Calculated properties

Q: What does HSE06 ΔSCF on r2SCAN+rVV10 geometries give for a C atom (in a molecule with no bond to the surface; bonded to 2 H, O and C; one of 3 alike) of intact adsorbed (3-aminopropyl)triethoxysilane on amorphous SiO2 with 4.1 Si-CH3 per nm² (coverage 0.69 per nm²) (remark: not checked against measurements; one small patch, and a learned potential made the glass)?
A: The core-level C 1s binding-energy shift (relative to C bonded to 2 H, O and C in gaseous APTES) is -0.29 eV.

Q: What does PBEsol ΔSCF on r2SCAN geometries give for the (C<sub>O</sub> + S<sub>O</sub>) complex in m-HfO<sub>2</sub> (charge +2, on the O site with 3 Hf at 2.04 to 2.14 Å, atom: C with 1 O at 1.53 Å, 1 S at 1.84 Å and 2 Hf at 2.16 to 2.30 Å, part of the defect) (remark: such values missed their lab check)?
A: The C 1s core-level binding energy shift relative to interstitial C in charge state +4 is -6.68 eV.